Simulation summary

[RuOF3(OH)(H2O)](aq), singlet state, distorted octahedral geometry by ωB97M-V/SMD//B3LYP-D4 with no outer waters -> Ru partial atomic charge (IAO) 2.02 e, average F ligand charge (IAO) -0.56 e, net charge on the oxo O atom from IAO population analysis -0.21 e, aqua ligand charge (IAO) 0.13 e, net charge of the coordinated OH group in the intrinsic atomic orbital basis -0.26 e, partial charge on the most positive H atom from intrinsic atomic orbital analysis 0.436 e
aqueous-phase [Ru(C6H8N3O2)(H2O)3]2+, octahedral, doublet, ligand bound by 1 amine N, 1 carboxyl O and 1 ring N, protonated at ring N; ligand, in any protonation state: L-histidinate by ωB97M-V/SMD//B3LYP-D4 with no outer waters -> Ru partial atomic charge (IAO) 1.29 e, intrinsic atomic orbital charge on the L-histidinate ligand 0.11 e, average intrinsic atomic orbital (IAO) charge per coordinated water molecule 0.20 e, partial charge on the most positive H atom from intrinsic atomic orbital analysis 0.451 e, spin population ρ_s(Ru) 0.92
aqueous [Ru(C8H5O4)(OH)(H2O)4]⁺ ion, octahedral, doublet, ligand bound by 1 carboxyl O, protonated at carboxyl O; ligand, in any protonation state: phthalate by ωB97M-V/SMD//B3LYP-D4 with no outer waters -> Ru partial atomic charge (IAO) 1.34 e, intrinsic atomic orbital charge on the phthalate ligand -0.52 e, average intrinsic atomic orbital (IAO) charge per coordinated water molecule 0.16 e, net charge of the coordinated OH group in the intrinsic atomic orbital basis -0.47 e, partial charge on the most positive H atom from intrinsic atomic orbital analysis 0.447 e, spin population ρ_s(Ru) 0.86
aqueous [Ru(NO3)2(H2O)4]⁺, octahedral, doublet, ligand bound by 2 O; ligand, in any protonation state: nitrate by ωB97M-V/SMD//B3LYP-D4 with no outer waters -> Ru partial atomic charge (IAO) 1.39 e, average net charge per NO3 ligand from IAO population analysis -0.62 e, average intrinsic atomic orbital (IAO) charge per coordinated water molecule 0.21 e, partial charge on the most positive H atom from intrinsic atomic orbital analysis 0.456 e, spin population ρ_s(Ru) 0.90